| Formula | Space group | Method | Remark | E_mix (ref. Sr2Ir and Sr2Ru, both Fm-3m) [meV atom⁻¹] |
|---|---|---|---|---|
| cubic Sr8RuIr3 | Pm-3m, No. 221 | LAK | doubtful: it includes the strain energy of another functional's geometry | -4.731 |